Crystal & Symmetry & System & Theory & Minimum ħω_p over polarizations [eV] & Principal plasma energy ratio ħω_p,mid/ħω_p,max & Optical reflectance for 633 nm light [%] & Plasmonic FOM (−Re ε/Im ε) at 633 nm & CIE L* & a* (redness/greenness) \\
\hline
CrAl$_6$ & No. 63 & wavelength: 633, thickness: 10 & r2SCAN meta-GGA & 1.93 & 0.80 & 60 & 0.00 & 83 & -1 \\